FeMnSi₂ (space group P2₁, no. 4), neutral interstitial H atom, 32-atom cell, from the pure elements
functional: PBEsol
defect formation energy: 0.24 eV

Sc2AgGa (space group P4/mmm)
functional: PBEsol
Debye temperature from elastic constants: 322.1 K

Au₃Pt₂Cr₃ (space group Cmmm, no. 65)
functional: LDA
remark: not the ground state
DOS within ~0.4 eV of EF: 1.124 states/eV per atom
spin polarization near EF: 46.39 %
largest on-site spin moment: 3.267 μB

AlNaSe₂(100) slab (space group I4/mcm, no. 140), 15.1 Å film
functional: LDA
ionization potential: 6.18 eV

Cd3HgS2Te2 (space group P3m1), (11-20) surface, 4.4 Å film
functional: r2SCAN+D3(BJ)
ionization potential: 5.87 eV

V2MnPd8 (space group C2/m), (001) surface, 11.7 Å film
functional: LDA
work function: 4.38 eV

HSbS2 (space group P-1), neutral Sb vacancy, 32-atom cell, from the pure elements
functional: LDA
remark: doubtful: it includes the strain energy of another functional's geometry
defect formation energy: 3.05 eV

CoBaO₃(100) slab (space group Cmcm, no. 63), 11.4 Å film
functional: r2SCAN
average nearest-neighbor distance ⟨dNN⟩: 1.998 Å
geometric slab thickness excluding atomic radii: 10.98 Å
minimum atomic pair distance r_min: 1.797 Å

ordered HfS₁.₅Se₀.₅ (space group Pm, no. 6), isolated sheet, 3 layers
functional: HISS+SOC
remark: doubtful
ionization potential: 6.90 eV

Nb₂BaO₆ (space group Pbam, no. 55)
functional: HSEsol
electron effective mass m*: 0.87 m₀

Zn2SiO4-V (space group Imma), Ga substituting for Si, 1 in 4
functional: r2SCAN+rVV10
substitution energy E_sub: 4.37 eV

ordered ScTe₀.₅Se₀.₅ (space group P6₃/mmc, no. 194)
functional: PBEsol
atomic volume: 21.7 Å3/atom

AlZn₄ (space group R3̄m, no. 166)
functional: MACE-MPA-0 (machine-learned potential)
elastic tensor component C11: 65.82 GPa
elastic tensor component C12: 58.93 GPa
elastic tensor component C13: 58.09 GPa
elastic tensor component C33: 95.29 GPa
elastic tensor component C44: 19.28 GPa

ordered MoSi₀.₅Ge₁.₅ (space group Cm, no. 8), neutral Si monovacancy, 36-atom cell
functional: PBEsol
DOS within ~0.4 eV of EF: 0.377 states/eV per atom

WTaS₃Se (space group Pm, no. 6)
functional: LDA
DOS within ~0.4 eV of EF: 0.473 states/eV per atom

Ba₂Se₃(010) slab (space group P1̄, no. 2), 19.6 Å film
functional: r2SCAN+SOC
calculated smallest valence-to-conduction band gap at the same k-point: 1.870 eV

AlCoHf (space group P6̄2m, no. 189)
functional: r2SCAN+rVV10
formation energy from the elements: -0.50 eV per atom

MgBi2Te4, Sn substituting for Bi in a sheet, 1 in 8
functional: r2SCAN
substitution energy E_sub: 0.37 eV

Zr5In3 (space group Fmmm), (110) surface, 7.6 Å film
functional: r2SCAN
surface formation energy: 1.42 J/m2

RhTi₂(001) slab (space group I4/mmm, no. 139), 14.5 Å film
functional: HSE06
remark: doubtful: it includes the strain energy of another functional's geometry
surface formation energy: 3.09 J/m2

NiAu3 (space group C2/m)
functional: PBEsol
a: 5.612 Å
b-axis lattice constant: 5.612 Å
c-axis lattice parameter: 8.311 Å

RhZr₃N(110) slab (space group Cmcm, no. 63), 6.2 Å film
functional: PET-MAD-S 1.6 (machine-learned potential)
surface formation energy: 2.19 J/m2

InPt₃(100) slab (space group I4/mmm, no. 139), 6.1 Å film
functional: r2SCAN+SOC
DOS within ~0.2 eV of EF: 0.777 states/eV per atom

AlNiRu(001) slab (space group Cmcm, no. 63), 7.5 Å film
functional: PBEsol
work function: 4.70 eV

MoNbCN (space group P6̄m2, no. 187), substitutional Ti on the Mo site, 1 in 8
functional: HSE06
DOS within ~0.4 eV of EF: 0.299 states/eV per atom

ZnPtSr(112̄0) slab (space group P6̄m2, no. 187), 10.8 Å film
functional: HSE12s+SOC
DOS within ~0.2 eV of EF: 0.364 states/eV per atom

ordered Zr₀.₅Ti₀.₅Fe(110) slab (space group P4/mmm, no. 123), 10.7 Å film
functional: PBEsol
DOS within ~0.2 eV of EF: 0.857 states/eV per atom
spin polarization near EF: -31.29 %
largest on-site spin moment: 0.826 μB

TiSiGe(001) slab (space group P2/c, no. 13), 4.2 Å film
functional: r2SCAN
surface formation energy: 1.71 J/m2

CaRb₂Br₄ (space group C2/m, no. 12)
functional: r2SCAN+rVV10+SOC
electron effective mass m*: 0.38 m₀

NiBe₆O₈ (space group Fm3̄m, no. 225)
functional: HSE06
G_VRH: 140.5 GPa
isotropic Young's modulus in the Voigt–Reuss–Hill (VRH) scheme: 350.3 GPa
elastic tensor component C11: 315.3 GPa
elastic tensor component C12: 188.0 GPa
elastic tensor component C44: 236.9 GPa
Poisson's ratio (Voigt–Reuss–Hill average): 0.247

In₄Au₅Ni(110) slab (space group C2/m, no. 12), 11.8 Å film
functional: PBEsol
surface formation energy: 0.86 J/m2

Nb₃Sc₂C₄ (space group C2/m, no. 12)
functional: r2SCAN
average distance between Sc and its 4 nearest neighbours: 2.281 Å